monoclinic CrPd6Au5 (space group No. 10) | DFT-r2SCAN | magnitude of the spin contribution to the chromium magnetic moment in the presence of SOC 3.49 μ_B
triclinic AgAtCl5 (space group No. 2) | r2SCAN+rVV10 | magnitude of the spin contribution to the silver magnetic moment in the presence of SOC 0.19 μ_B
monoclinic RaN2 (space group No. 15) | DFT-r2SCAN | magnitude of the spin contribution to the nitrogen magnetic moment in the presence of SOC 0.20 μ_B
VFeCoIr (space group Pmmm) | DFT-r2SCAN | magnitude of the spin contribution to the vanadium magnetic moment in the presence of SOC 1.39 μ_B | magnitude of the spin contribution to the iron magnetic moment in the presence of SOC 2.74 μ_B | magnitude of the spin contribution to the cobalt magnetic moment in the presence of SOC 1.51 μ_B | magnitude of the spin contribution to the iridium magnetic moment in the presence of SOC 0.27 μ_B | net spin magnetic moment including spin–orbit interaction 2.73 μB per formula unit
HfCo8Zn3 (space group P3m1) | DFT-r2SCAN | magnitude of the spin contribution to the hafnium magnetic moment in the presence of SOC 0.32 μ_B | net spin magnetic moment including spin–orbit interaction 12.30 μB per formula unit
CoPt12Sn3 (space group P4/mmm) | DFT-r2SCAN | magnitude of the spin contribution to the cobalt magnetic moment in the presence of SOC 2.42 μ_B
Cs2LaNpS4 (space group P-3m1) | r2SCAN+rVV10 | magnitude of the spin contribution to the neptunium magnetic moment in the presence of SOC 3.53 μ_B | net spin magnetic moment including spin–orbit interaction 3.88 μB per formula unit
Zr5FeSb2 (space group I4/mcm) | DFT-r2SCAN | magnitude of the spin contribution to the iron magnetic moment in the presence of SOC 2.77 μ_B | net spin magnetic moment including spin–orbit interaction 2.81 μB per formula unit